DFT results

DD-PBE0 on HSE06 geometries gives Ag on Si's site in diamond cubic Si in Fd-3m (charge -1, spin 1, about C3v symmetry, nucleus: Si with 4 Si at 2.32 to 2.36 Å, 3.82 Å from the atom with the most spin, mean of 3 alike) (remark: the ground state is unsure) a local spin population from Voronoi analysis of 0.016 electrons.